Calculated properties

When W2PtPd3 in Pmm2 is calculated with DFT (PBEsol), the crystallographic density D_x is 16.62 g/cm³, the nearest-neighbor distance averaged over all atoms is 2.705 angstrom, the a-axis length is 2.749 angstrom, the cell length b is 3.918 angstrom, the cell length c is 8.183 angstrom and the mean bond length between the W site and its 12 nearest neighbours is 2.746 angstrom.
We ran DFT (PBEsol) on Ru3TaGe2 in P4/mmm, No. 123 (+1.6% [001] uniaxial strain) and found that its average volume per atom is 14 Å³ per atom.
When SnLa3 in Pm-3m, No. 221 is calculated with WC, the calculated band-gap energy is 0.0 eV.
When AgPtHf4 in P4/mmm, No. 123 is calculated with hybrid DFT (HSE06), the enthalpy of formation is -0.5 eV/atom.
We ran PBEsol+D3(BJ) on Hg4MgS4Se in R3m, No. 160 (-1.6% (0001) biaxial strain) and found that its elastic strain energy is 3.319 meV per atom and its direction-averaged in-plane stress σ_ip (positive for tension) is -1.288 GPa.
When AgPt4MgSb in P4/mmm, No. 123 is calculated with DFT (PBEsol), the average volume per atom is 17 Å³ per atom.
When LiGeP in R3m, No. 160 is calculated with DFT (PBEsol), the wavenumber of the lowest-lying optical phonon at the Brillouin zone centre (negative if imaginary) is -120.0 cm-1.
We ran rev-vdW-DF2 on Nb4Se7S in P3m1 (remark: doubtful: it includes the strain energy of another functional's geometry) and found that its enthalpy of formation is -0.9 eV/atom.
We ran PBEsol+DMFT on AgPdLu2 in P4/mmm, No. 123 (+1% [110] uniaxial strain) and found that its largest persistent d-electron local moment in the paramagnet is 0.025 Bohr magnetons, its maximum equal-time d-shell moment is 0.763 Bohr magnetons and its effective mass enhancement is 1.004.
When Sc2LiGa3 in P3m1 is calculated with DFT (PBEsol), the enthalpy of formation is -0.5 eV/atom.
We ran BLYP on Cu4PtTi in F-43m, No. 216 (remark: doubtful: it includes the strain energy of another functional's geometry) and found that its enthalpy of formation is -0.2 eV/atom.
We ran SCAN on NiPtFe in I4mm, No. 107 (+2.4% (110) biaxial strain) and found that its total magnetic moment per atom is 1.4 Bohr magnetons per atom.
We ran DFT (PBEsol) on ZrAg3KSe4 in P-43m, No. 215 (under uniaxial strain of +1.6% in the [110] direction, other dimensions fixed) and found that its calculated band-gap energy is 1.1 eV.
When KGeO6I in P312, No. 149 (+1.2% [1-100] uniaxial strain) is calculated with DFT (PBEsol), the wavenumber of the lowest-lying optical phonon at the Brillouin zone centre (negative if imaginary) is 102.5 cm-1, the mean clamped-ion dielectric constant is 3.152 and the long-wavelength index of refraction (isotropic average) is 1.775.
When CaBaSe2 in R-3m is calculated with hybrid DFT (HSE06), the calculated direct band gap is 3.374 eV.
When Cd6SeTe5 in R3 is calculated with Stillinger-Weber (force field) (remark: without LO-TO splitting), the highest phonon wavenumber at q = 0 (without LO–TO splitting) is 227 cm-1.
When C2HgN2Se2 in P21/c, No. 14 is calculated with HSE06+D3, the calculated direct band gap is 3.411 eV.
We ran hybrid DFT (HSE06) on BaHBrCl in Pm, No. 6 (at a pressure of 4 GPa) and found that its wavenumber of the lowest-lying optical phonon at the Brillouin zone centre (negative if imaginary) is 51.17 cm-1.
We ran hybrid DFT (HSE06) on SrBaSeSO8 in P3m1, No. 156 (-1% (10-10) biaxial strain) and found that its calculated direct band gap is 6.237 eV.
When GaK3P2O8 in C2/m, No. 12 is calculated with DFT (PBEsol), the average volume per atom is 13 Å³ per atom.
When ZrHf2N in Cmmm, No. 65 (under uniaxial strain of +2.4% in the [010] direction, other dimensions fixed) is calculated with DFT (PBEsol), the wavenumber of the lowest-lying optical phonon at the Brillouin zone centre (negative if imaginary) is 114.3 cm-1.
We ran optB88-vdW on WVSiN in Pmm2 and found that its calculated band-gap energy is 0.0 eV.
When GaCu3S4 in I-42m, No. 121 is calculated with DFT (PBEsol), the C33 is 117.2 GPa, the C44 is 37.97 GPa, the ν (Hill average) is 0.373, the polycrystalline longitudinal sound velocity is 5.244 km s⁻¹, the polycrystalline transverse sound velocity is 2.361 km s⁻¹ and the Debye characteristic temperature from elastic data is 304.9 K.
When Cu2SiSe3 in Imm2 is calculated with HSEsol (remark: doubtful), the calculated band-gap energy is 0.6 eV.
We ran PET-OMat-S (machine-learned potential) on CdAg2ZrS4 in I-4 and found that its K_0 is 52 GPa.
We ran DFT (r2SCAN) on ZnGeSb in P-3m1, No. 164 and found that its enthalpy of formation is 0.1 eV/atom.
When MoTa5 in P4/mmm, No. 123 is calculated with DFT (PBEsol) (remark: without LO-TO splitting), the highest phonon wavenumber at q = 0 (without LO–TO splitting) is 211 cm-1.
We ran optB86b-vdW on GaCd2CuO4 in I-42m, No. 121 (remark: doubtful: it includes the strain energy of another functional's geometry) and found that its enthalpy of formation is -1.2 eV/atom.
We ran HSEsol on CaZnGe in P4/nmm (on the lattice of CaZnSn) and found that its calculated band-gap energy is 0.0 eV.
When Zn5NiO6 in C2/m is calculated with PET-OMat-S (machine-learned potential) (remark: without LO-TO splitting), the highest phonon wavenumber at q = 0 (without LO–TO splitting) is 487 cm-1.
We ran DFT (PBEsol) on ZnN6 in C2 (+3% uniaxial strain along [100], other dimensions held) and found that its elastic strain energy is 1.449 meV per atom and its uniaxial stress (+ tensile, − compressive) is 1.076 GPa.
When InTl3Ba4As4 in Cm, No. 8 is calculated with r²SCAN+D4 (remark: doubtful: it includes the strain energy of another functional's geometry), the enthalpy of formation is -0.9 eV/atom.